Computed values

r2SCAN+rVV10//rev-vdW-DF2 gives RhF6* + Si* → RhF5* + SiF* on Rh(111) (9.9 Si/nm² precoverage) (surface cell area 1.01 nm²) (remark: the same calculation in rev-vdW-DF2 missed its lab check on clean surfaces' barriers; an adsorbed state may be short-lived; it may split as it lands; the surface itself rearranges; only an estimate, as no saddle converged; the slab's lower magnetic state isn't used) an E_TS − E_IS, with the reactants adsorbed separately as the initial state of 0.55 eV.